First-principles data

Within DFT-LDA, Au2Ag4InSn3 [Amm2] (remark: doubtful: it includes the strain energy of another functional's geometry) is found to have a ΔE_mix vs. I4mm AuAg2In2 and I4mm AuAg2Sn2 of 7.381 meV per atom.